DFT results

gas-phase dissociative ionization e⁻ + HfCpCl3 → HfCpCl2 + Cl⁺ + 2 e⁻ | r2SCAN-D4//ωB97X-D3(BJ) (remark: not checked against measurements) | thermochemical threshold energy at 0 K: 18.06 eV
gas-phase dissociative electron attachment e⁻ + Si(NMe2)(OEt) → Si(OEt)⁻ + NMe2 | PBE0-D3(BJ)//ωB97X-D3(BJ) (remark: not checked against measurements) | thermochemical threshold energy at 0 K: 3.26 eV
gas-phase ion-pair formation e⁻ + SnMe2F → SnMeF⁺ + CH3⁻ + e⁻ | B2GP-PLYP-D3(BJ)//ωB97X-D3(BJ) (remark: not checked against measurements) | thermochemical threshold energy at 0 K: 9.91 eV
gas-phase dissociative ionization e⁻ + Zn(dmae)2 → Zn(dmae) + dmae⁺ (rearranged) + 2 e⁻, dmae: 2-dimethylaminoethoxo | r2SCAN-D4//ωB97X-D3(BJ) (remark: not checked against measurements) | thermochemical threshold energy at 0 K: 9.08 eV
the gas-phase dissociative electron attachment e⁻ + MoCp(OH) → Mo(OH)⁻ + Cp | PBE0-D3(BJ)//ωB97X-D3(BJ) (remark: not checked against measurements) | thermochemical threshold energy at 0 K: 3.45 eV
gas-phase ion-pair formation e⁻ + MoO2(OMe)2 → MoO(OMe)2⁺ + O⁻ + e⁻ | PBE0-D3(BJ)//ωB97X-D3(BJ) (remark: not checked against measurements) | thermochemical threshold energy at 0 K: 12.23 eV
gas-phase dissociative attachment (e + Mo(NH₂)₂ → NH₂ + Mo(NH₂)⁻) | PBE0-D3(BJ)//ωB97X-D3(BJ) (remark: not checked against measurements) | thermochemical threshold energy at 0 K: 3.13 eV
gas-phase dissociative electron attachment e⁻ + SiHMeCl2 → SiMeCl2⁻ + H | PBE0-D3(BJ)//ωB97X-D3(BJ) (remark: not checked against measurements) | thermochemical threshold energy at 0 K: 1.66 eV
gas-phase ion-pair formation e⁻ + i-C3F7 → CF3CF⁻ + CF3⁺ + e⁻, parent molecule: heptafluoroisopropyl radical | B2GP-PLYP-D3(BJ)//ωB97X-D3(BJ) (remark: not checked against measurements) | thermochemical threshold energy at 0 K: 10.93 eV
the gas-phase dissociative ionization e⁻ + GaMe3(SMe2) → GaMe2(SMe2) + CH3⁺ + 2 e⁻ | r2SCAN-D4//ωB97X-D3(BJ) (remark: not checked against measurements) | thermochemical threshold energy at 0 K: 13.14 eV
gas-phase dissociative electron attachment e⁻ + TeHMe → TeMe⁻ + H | r2SCAN-D4//ωB97X-D3(BJ) (remark: not checked against measurements) | thermochemical threshold energy at 0 K: 1.03 eV
gas-phase ion-pair formation e⁻ + InCl2(NHtBu) → InCl2⁻ + NHtBu⁺ (rearranged) + e⁻ | r2SCAN-D4//ωB97X-D3(BJ) (remark: not checked against measurements) | thermochemical threshold energy at 0 K: 4.31 eV
the gas-phase dissociative ionization e⁻ + HOI → OH⁺ + I + 2 e⁻ | r2SCAN-D4//ωB97X-D3(BJ) (remark: not checked against measurements) | thermochemical threshold energy at 0 K: 14.93 eV
electron-induced loss of a singly charged hydrogen cation from gas-phase MoH₅ leaving neutral MoH₄ and 2 free electrons | B2GP-PLYP-D3(BJ)//ωB97X-D3(BJ) (remark: not checked against measurements) | thermochemical threshold energy at 0 K: 15.64 eV
gas-phase dissociative ionization e⁻ + Ru(iPrCp)2 → Ru(iPrCp)⁺ + iPrCp + 2 e⁻ | B2GP-PLYP-D3(BJ)//ωB97X-D3(BJ) (remark: not checked against measurements) | thermochemical threshold energy at 0 K: 11.73 eV
reaction Co(CO)₃(NO)(g) + e⁻ → Co(CO)₂(NO)⁻(g) + CO⁺(g) + e⁻ | ωB97M-V//ωB97X-D3(BJ) (remark: not checked against measurements; spin-contaminated) | thermochemical threshold energy at 0 K: 13.86 eV